Calculations on a free-standing (001) film of 6 cation layers cut from polar orthorhombic (Pca21) ZrO2 (polar axis c, with 1 × (O replaced by N on the positive face and O replaced by F on the negative face) per 27 Å² cell) with r²SCAN+rVV10 (remark: not checked against measurements; the k-mesh can miss a band edge) yield an electron affinity from the bulk CBM at the positive polar surface of 3.74 eV and an electron affinity from the bulk CBM at the negative polar surface of 3.23 eV.
Calculations on a free-standing (010) slab of polar orthorhombic (Pca21) Hf0.5Zr0.5O2 with 6 cation layers (P ∥ c, alternating Hf/Zr planes, 2×1 cell, clean) with r²SCAN+rVV10 (remark: not checked against measurements; the k-mesh can miss a band edge) yield an E_vac − E_CBM(bulk) averaged over both faces of 3.82 eV.
With HSE06 on r²SCAN+rVV10 geometries, we obtain for a freestanding (010)-oriented monoclinic HfO2 (P21/c) thin film with a thickness of 6 cation layers (without adsorbed species) (remark: not checked against measurements; the k-mesh can miss a band edge) an E_vac − E_CBM(bulk) averaged over both faces of 3.37 eV.